DFT results

With r2SCAN+rVV10, we obtain for the reaction Zn-O + CH3OH → Zn-OCH3 + H-O of one molecule with one Zn-O bond in InGaZnO$_4$ in the amorphous state (at one 1.99 Å bond picked as typical, with the attacked Zn bonded to 5 O, and the leaving O to 3 Zn and 1 Ga at angles of 101°, 105° and 132° to the bond, at the transition state) (remark: a learned potential made the glass; other bonds change too; a higher saddle may lie on the way) a Bader charge of the attacked Zn of 1.28 e, a Bader charge of the leaving O of -1.28 e, a Bader charge of the molecule's O of -1.20 e and a Bader charge of the transferred H of 0.64 e.